{"formula": "NH2 adsorbed on Rh(111) precovered with 1.9 (EtCp) per nm²", "case": "1.57 nm² cell", "xc": "RPBE//rev-vdW-DF2", "remark": "the same calculation in rev-vdW-DF2 missed its lab check on clean surfaces", "formation energy relative to NH3(g) and H2(g) [eV]": 0.37}
{"formula": "Mo(CO)4 on Mo(321)", "xc": "r2SCAN+rVV10//rev-vdW-DF2", "remark": "the same calculation in rev-vdW-DF2 missed its lab check", "formation energy relative to Mo(s), CH4(g), H2O(g) and H2(g) [eV]": 3.35}
{"formula": "cyclo[C(CHCH)CHCHCHCH] adsorbed on Co(0001)", "xc": "optB88-vdW//rev-vdW-DF2", "remark": "the same calculation in rev-vdW-DF2 missed its lab check", "formation energy relative to CH4(g) and H2(g) [eV]": 6.57}
{"formula": "N dopant at the O site of amorphous In-Ga-O with cation ratio In:Ga = 3:1", "case": "O site, original bond lengths 1.85 Å (Ga) and 2.17, 2.31, 2.32 Å (In), Fermi energy at the CBM, relative to ½N2 and ½O2", "xc": "r²SCAN", "remark": "a learned potential made the glass; not checked against measurements, and a related check on crystals missed; one site in one model; includes a lasting rearrangement of the glass", "E_form, charge state +1 [eV]": 5.12}
{"formula": "CH3CH2CH2C on the Co/Si-terminated (100) surface of CoSi", "xc": "r2SCAN+rVV10//rev-vdW-DF2", "remark": "the same calculation in rev-vdW-DF2 missed its lab check; the slab's lower magnetic state isn't used", "formation energy relative to CH4(g) and H2(g) [eV]": 2.95}
{"formula": "CH3CHC(O)CHCHCHCH on Ir(111)", "xc": "RPBE//rev-vdW-DF2", "remark": "the same calculation in rev-vdW-DF2 missed its lab check", "reaction energy to form it from the gases CH4, H2O and H2 [eV]": 8.59}
{"formula": "an N vacancy near the interface of Al2O3 on GaN(0001)", "case": "1.5 Å into the GaN from interface 1, the Ga face, (0001), of GaN against Al2O3, at a site bonded to 4 Ga, Fermi level at the VBM of GaN, against N2 molecules", "xc": "r²SCAN", "remark": "one site in one model; the defect moves or rebonds away from this site; includes a wider rearrangement of the stack; not checked against measurements", "E_form(q = +2) [eV]": 0.49, "E_form(q = +1) [eV]": 0.88}
{"formula": "O-site F dopant in low-density a-InGaZnO4 (5.24 g/cc)", "case": "site-averaged, EF at the CBM, relative to ½F2 and ½O2", "xc": "HSE", "remark": "a learned potential made the glass; not checked against measurements", "E_form, charge state +1 [eV]": -0.65}